Computed values

[r²SCAN+rVV10] V2Se3 (space group C2/m): distance between the nearest vanadium and selenium atoms = 2.45 Å
[r²SCAN] InAuPdSc (space group F-43m): distance between the nearest palladium and indium atoms = 2.87 Å, distance between the nearest scandium and gold atoms = 2.87 Å, distance between the nearest scandium and palladium atoms = 2.87 Å
[r²SCAN+rVV10] ZrPb3Li2Se6 (space group C2/m): distance between the nearest zirconium and selenium atoms = 2.70 Å, distance between the nearest lithium and selenium atoms = 2.80 Å, distance between the nearest lead and selenium atoms = 2.97 Å
[r²SCAN] Sc4ZnC2Bi (space group P-6m2): distance between the nearest scandium and carbon atoms = 2.28 Å, distance between the nearest scandium and zinc atoms = 2.98 Å, distance between the nearest scandium and bismuth atoms = 3.19 Å
[r²SCAN+rVV10] EuCaSb (space group I4/mmm): distance between the nearest europium and antimony atoms = 3.28 Å, distance between the nearest calcium and antimony atoms = 3.29 Å
[r²SCAN+rVV10] C4H10CdCl4F6N2 (space group C2/c): distance between the nearest nitrogen and hydrogen atoms = 1.04 Å, distance between the nearest hydrogen and carbon atoms = 1.09 Å, distance between the nearest carbon and fluorine atoms = 1.34 Å, distance between the nearest hydrogen and chlorine atoms = 2.11 Å, distance between the nearest cadmium and chlorine atoms = 2.57 Å
[r²SCAN+rVV10] C20H24Cl6Sn2 (space group P-1): distance between the nearest carbon and hydrogen atoms = 1.08 Å, NN C–C separation = 1.39 Å, distance between the nearest tin and carbon atoms = 2.14 Å, distance between the nearest tin and chlorine atoms = 2.33 Å
[r²SCAN] Y3RhIr2In2Sn (space group Amm2): distance between the nearest rhodium and tin atoms = 2.69 Å, distance between the nearest rhodium and indium atoms = 2.75 Å, distance between the nearest iridium and tin atoms = 2.81 Å, distance between the nearest yttrium and iridium atoms = 2.97 Å
[r²SCAN] PdLi (space group P-6m2): distance between the nearest lithium and palladium atoms = 2.61 Å
[r²SCAN] PtSr6Ba3 (space group R-3m): distance between the nearest strontium and platinum atoms = 2.99 Å, distance between the nearest barium and strontium atoms = 4.38 Å
[r²SCAN+rVV10] ZrLa4As5 (space group I4): distance between the nearest zirconium and arsenic atoms = 2.82 Å, distance between the nearest lanthanum and arsenic atoms = 2.99 Å
[r²SCAN+rVV10] Tl4GeCl6 (space group Cc): distance between the nearest germanium and chlorine atoms = 2.31 Å, distance between the nearest thallium and chlorine atoms = 2.96 Å